First-principles data

When WMo3Te6S2 (Pm) is calculated with PW91 (remark: doubtful: it includes the strain energy of another functional's geometry), the energy of mixing from WMo3Te8 and WMo3S8 in the Pmm2 structure is 24.22 meV/atom.